Crystal, Space group, System, Method, Result
Fe2Ni8PdPt, Pm, -4.5% [001] uniaxial strain, DFT (PBE), cell volume per atom 11.8 Å3/atom
ZrPtS2Se2, P2/m, -, PBE+D3(BJ), cell volume per atom 21.3 Å3/atom
CoCs2O3Sn, Pnma, -, r2SCAN meta-GGA, maximum local spin moment 2.540 μB
AlNPSb, P3m1, -, DFT-LDA, formation enthalpy -0.11 eV atom⁻¹